First-principles data

Zn2CdMgO4 (I-4m2), (100)-oriented surface, 8.8 Å film | DFT (PBEsol) | E_surf 0.64 J/m2
PtPdGe (P4/nmm), (100)-oriented surface, 7.7 Å film | r2SCAN meta-GGA | computed energy gap 0.00 eV
Cu2Sn3, (0001) film, about 13 Å thick, with In for the outermost Sn | DFT (PBEsol) | vacuum work function 4.02 eV
TiRh8 (I4/mmm), (110) surface, 22.8 Å film | r2SCAN+SOC | electronic DOS in a window of about ±0.2 eV centered on the Fermi energy 1.243 states/eV per atom